{"compound": "GaRu2Y5", "space_group": "Fmmm, no. 69", "system": "Cd atom occupying a Ga lattice site (Cd_{Ga}), 1 in 4", "method": "r²SCAN", "mean density of states in a window of roughly ±0.4 eV centred on EF [states/eV per atom]": 0.702}